DFT results

tetragonal TaSiAs [P4/nmm, no. 129], gap: HSE06, wavelength: 365, period: 100, width: 30, height: 150 | PBEsol, with independent particles | index of refraction of the film at 365 nm: 3.70 | film k at 365 nm: 3.17